First-principles data

1. orthorhombic NiSi (nickel monosilicide) in Pnma, no. 62, randomly distributed substitutional Ag on Ni sites, Ni-site fraction 12%, overall site fraction 6.2/100: PBEsol density of states at the Fermi level 0.31 states/(eV atom)
2. cubic gallium(III) arsenide, Ru interstitial defect, spin magnetic moments of 0 and 1 μB in charge states +2 and +1, respectively: DD-r²SCAN + one-dimensional multiphonon theory with HSE06 coupling (remark: the carrier changes its orbital on the way; other routes probably dominate; such values missed their lab check badly, and real capture can be far faster) direct multiphonon capture cross-section at 300 K (hole capture at charge +1) 7.7e-19 cm²
3. orthorhombic HfO2 (hafnia) in Pca21, no. 29, Y at the Hf position neighboring Zr at the Hf position, charge +1, spin 1, about C1 symmetry, nucleus: O with 3 Hf at 2.13 to 2.27 Å and 1 O at 2.34 Å, with the most spin: PBEsol on HSE06 geometries (remark: the electron may be partly the host's own) isotropic ¹⁷O hyperfine coupling a -14.9 MHz, axial ¹⁷O hyperfine coupling b (A∥ = a + 2b) -33.2 MHz, quadrupole coupling eQVzz/h of ¹⁷O -5.71 MHz, net spin on the atom (in its Voronoi cell) 0.449 electrons
4. reaction 17/8 Mo5Si3(s) + Mo(PF3)6(g) → 15/8 Mo3Si(s) + 6 MoP(s) + 9/2 SiF4(g): RPBE//rev-vdW-DF2 (remark: this method missed its lab check, putting depositions too far uphill) electronic reaction energy -15.41 eV, reaction free energy with each gas at 1 bar (200 °C) -17.76 eV, reaction free energy with each gas at 1 bar (300 °C) -18.20 eV, reaction free energy with each gas at 1 bar (400 °C) -18.63 eV
5. (11-20) face of alpha-AlF3, reaction AlI* + 2 F* → Al vacancy + AlF2I(g) at a top Al atom (originally bonded to 5 F), 1.39 nm^2 surface supercell: r²SCAN+rVV10 (remark: not checked against measurements) desorption energy of the etch product 4.24 eV
6. reaction Rh(EtCp)(cod)* → Rh(EtCp)* + cod* on Rh(211), cod: 1,5-cyclooctadiene: rev-vdW-DF2 (remark: this method missed its lab check; the barrier may be far too high, as the path may not begin at the reactant's lowest pose; DFT didn't follow the whole path) energy of the transition state relative to the gas-phase reactant -2.82 eV
7. ZrO2(-111) (monoclinic, hydroxylated, 2.3 terminal OH + 2.3 bridging OH + 2.3 H2O per nm²), C atom (in C2H6Ga; bonded to 3 H and Ga; one of 2 alike) of the adsorbed product of the step O-H* + GaMe3 → O-GaMe2* + CH4, at a coverage of 0.75/nm²: PBEsol ΔSCF on r²SCAN+rVV10 geometries (remark: its lab check passed, but had no case like this; the product may have lower forms) core-level C 1s binding energy (from the vacuum level of the adsorbate-free surface, calibrated to one measured line) 288.31 eV
8. aqueous cleavage of the Si-O bond of Si(NH2)2(OH)-OSiH3 (a cluster model of silicon oxynitride) by HO2⁻ (keeping its O-O bond), associative pathway, 3 additional explicit waters, etchant concentration 1 mol/L: ωB97M-V/SMD//B3LYP-D4 (remark: this method missed its lab check; probably overstates the barrier, as another protonated group would leave first) gas-phase electronic part of the Gibbs energy barrier at 25 °C 15.4 kJ/mol, continuum solvation part of the Gibbs energy barrier at 25 °C 49.7 kJ/mol, zero-point part of the Gibbs energy barrier at 25 °C -5.5 kJ/mol, thermal enthalpy part of the Gibbs energy barrier at 25 °C -1.1 kJ/mol, entropic (-TΔS) part of the Gibbs energy barrier at 25 °C 1.5 kJ/mol